Calculated properties

1. rocksalt titanium carbide (110) surface, 9.1-Å-thick slab: GGA-PBEsol mean nearest-neighbour (NN) spacing 2.078 Å, slab thickness between the outermost nuclei 7.558 Å, shortest interatomic distance d$_{min}$ 2.018 Å
2. PdNi$_4$ (100) surface (space group C2/m), 7.2-Å-thick slab: GGA-PBEsol mean nearest-neighbour (NN) spacing 2.398 Å, slab thickness between the outermost nuclei 6.097 Å, shortest interatomic distance d$_{min}$ 2.340 Å
3. PbSO3 (space group Pnma), (001) surface, 6.8 Å film: GGA-PBEsol mean nearest-neighbour (NN) spacing 1.728 Å, slab thickness between the outermost nuclei 6.274 Å, shortest interatomic distance d$_{min}$ 1.505 Å
4. indium monotelluride (space group P$\bar{6}$m2), freestanding sheet, N = 2 layers: PBE+D3(BJ) mean nearest-neighbour (NN) spacing 2.815 Å, out-of-plane distance between the outermost atoms 14.29 Å, average spacing between neighboring layers 8.704 Å
5. ordered Cd$_{0.5}$Hg$_{0.5}$S (100) surface (space group Pca2$_1$), 3.6-Å-thick slab: r²SCAN mean nearest-neighbour (NN) spacing 2.464 Å, slab thickness between the outermost nuclei 1.801 Å, shortest interatomic distance d$_{min}$ 2.463 Å
6. Bi$_2$InSbS$_2$Te$_4$ (space group Pm), freestanding sheet, 1L: PBE+D3(BJ) mean nearest-neighbour (NN) spacing 2.874 Å, out-of-plane distance between the outermost atoms 6.887 Å, lattice constant a 4.164 Å, b lattice parameter 7.257 Å
7. PtZnGa2Al2 (space group R3m), (010) surface, 4.2 Å film: GGA-PBEsol mean nearest-neighbour (NN) spacing 2.507 Å, slab thickness between the outermost nuclei 2.514 Å, shortest interatomic distance d$_{min}$ 2.429 Å
8. WRu$_3$ (0001) surface (space group P6$_3$/mmc), 4.3-Å-thick slab: GGA-PBEsol mean nearest-neighbour (NN) spacing 2.507 Å, slab thickness between the outermost nuclei 2.018 Å, shortest interatomic distance d$_{min}$ 2.507 Å
9. TiNbO$_4$ (100) surface (space group I$\bar{4}$m2), 7.8-Å-thick slab: GGA-PBEsol mean nearest-neighbour (NN) spacing 1.879 Å, slab thickness between the outermost nuclei 6.214 Å, shortest interatomic distance d$_{min}$ 1.783 Å
10. TiPdGe (10$\bar{1}$0) surface (space group P$\bar{6}$2m), 7.6-Å-thick slab: r²SCAN mean nearest-neighbour (NN) spacing 2.546 Å, slab thickness between the outermost nuclei 6.146 Å, shortest interatomic distance d$_{min}$ 2.452 Å
11. LiMnAs (100) surface (space group P4/nmm), 9.6-Å-thick slab: GGA-PBEsol (remark: not the ground state) mean nearest-neighbour (NN) spacing 2.402 Å, slab thickness between the outermost nuclei 8.181 Å, shortest interatomic distance d$_{min}$ 2.302 Å
12. titanium monosilicide (010) surface (space group Cmmm), 8.2-Å-thick slab: GGA-PBEsol mean nearest-neighbour (NN) spacing 2.622 Å, slab thickness between the outermost nuclei 6.142 Å, shortest interatomic distance d$_{min}$ 2.621 Å
13. InAl$_5$ (010) surface (space group C2/m), 13.6-Å-thick slab: GGA-PBE mean nearest-neighbour (NN) spacing 2.873 Å, slab thickness between the outermost nuclei 11.79 Å, shortest interatomic distance d$_{min}$ 2.850 Å
14. HfZr2CN2 (space group Imm2), (010) surface, 9.1 Å film: GGA-PBEsol mean nearest-neighbour (NN) spacing 2.194 Å, slab thickness between the outermost nuclei 6.931 Å, shortest interatomic distance d$_{min}$ 2.089 Å
15. PbSnO$_2$ (space group Pmma), freestanding sheet, N = 2 layers: r2SCAN+rVV10 mean nearest-neighbour (NN) spacing 2.231 Å, out-of-plane distance between the outermost atoms 7.620 Å, average spacing between neighboring layers 5.070 Å
16. half-Heusler LuPtBi (110) surface (space group F$\bar{4}$3m), 9.2-Å-thick slab: DFT-LDA mean nearest-neighbour (NN) spacing 2.737 Å, slab thickness between the outermost nuclei 7.348 Å, shortest interatomic distance d$_{min}$ 2.630 Å
17. GaAlNAs (11$\bar{2}$0) surface (space group P3m1), 5.4-Å-thick slab: GGA-PBE mean nearest-neighbour (NN) spacing 2.015 Å, slab thickness between the outermost nuclei 4.573 Å, shortest interatomic distance d$_{min}$ 1.815 Å
18. Mg$_2$SnSiN$_4$ (100) surface (space group I$\bar{4}$), 7.1-Å-thick slab: GGA-PBE mean nearest-neighbour (NN) spacing 1.862 Å, slab thickness between the outermost nuclei 6.420 Å, shortest interatomic distance d$_{min}$ 1.715 Å
19. zinc tantalate (001) surface (space group C2), 11.7-Å-thick slab: GGA-PBEsol mean nearest-neighbour (NN) spacing 1.867 Å, slab thickness between the outermost nuclei 11.50 Å, shortest interatomic distance d$_{min}$ 1.788 Å
20. lithium thiophosphate (100) surface (space group I$\bar{4}$2m), 5.6-Å-thick slab: GGA-PBE mean nearest-neighbour (NN) spacing 2.158 Å, slab thickness between the outermost nuclei 5.038 Å, shortest interatomic distance d$_{min}$ 2.011 Å
21. Al$_2$NP (11$\bar{2}$0) surface (space group R3m), 6.9-Å-thick slab: GGA-PBE mean nearest-neighbour (NN) spacing 1.980 Å, slab thickness between the outermost nuclei 6.343 Å, shortest interatomic distance d$_{min}$ 1.828 Å
22. 4H-ZnS (space group P63mc), (10-10) surface, 13.3 Å film: GGA-PBE mean nearest-neighbour (NN) spacing 2.296 Å, slab thickness between the outermost nuclei 12.66 Å, shortest interatomic distance d$_{min}$ 2.185 Å
23. TaWC2 (space group C2/m), (010) surface, 7.8 Å film: GGA-PBEsol mean nearest-neighbour (NN) spacing 2.096 Å, slab thickness between the outermost nuclei 6.402 Å, shortest interatomic distance d$_{min}$ 2.042 Å
24. Si$_2$CGe (11$\bar{2}$0) surface (space group P3m1), 5.2-Å-thick slab: GGA-PBE mean nearest-neighbour (NN) spacing 1.997 Å, slab thickness between the outermost nuclei 4.643 Å, shortest interatomic distance d$_{min}$ 1.795 Å
25. HfMoP$_2$ (010) surface (space group Imm2), 6.8-Å-thick slab: GGA-PBE mean nearest-neighbour (NN) spacing 2.503 Å, slab thickness between the outermost nuclei 5.593 Å, shortest interatomic distance d$_{min}$ 2.392 Å
26. fcc titanium (001) surface, 12.3-Å-thick slab: GGA-PBE mean nearest-neighbour (NN) spacing 2.823 Å, slab thickness between the outermost nuclei 10.07 Å, shortest interatomic distance d$_{min}$ 2.784 Å
27. Ni (space group Fm-3m), (001) surface, 5.2 Å film: GGA-PBEsol mean nearest-neighbour (NN) spacing 2.413 Å, slab thickness between the outermost nuclei 3.361 Å, shortest interatomic distance d$_{min}$ 2.413 Å
28. PdTeSe (11$\bar{2}$0) surface (space group P3m1), 9.9-Å-thick slab: GGA-PBE mean nearest-neighbour (NN) spacing 2.534 Å, slab thickness between the outermost nuclei 7.591 Å, shortest interatomic distance d$_{min}$ 2.470 Å
29. IrCo (001) surface (space group C2/m), 12.9-Å-thick slab: GGA-PBEsol mean nearest-neighbour (NN) spacing 2.496 Å, slab thickness between the outermost nuclei 11.57 Å, shortest interatomic distance d$_{min}$ 2.444 Å
30. CaNi$_2$As$_2$ (100) surface (space group I4/mmm), 6.2-Å-thick slab: GGA-PBE mean nearest-neighbour (NN) spacing 2.451 Å, slab thickness between the outermost nuclei 4.445 Å, shortest interatomic distance d$_{min}$ 2.271 Å
31. ordered CdS$_{0.5}$Se$_{0.5}$ (11$\bar{2}$0) surface (space group R$\bar{3}$m), 5.9-Å-thick slab: r²SCAN mean nearest-neighbour (NN) spacing 2.713 Å, slab thickness between the outermost nuclei 4.037 Å, shortest interatomic distance d$_{min}$ 2.665 Å
32. MgPt$_2$Al (001) surface (space group P2$_1$), 5.0-Å-thick slab: r²SCAN mean nearest-neighbour (NN) spacing 2.564 Å, slab thickness between the outermost nuclei 3.589 Å, shortest interatomic distance d$_{min}$ 2.480 Å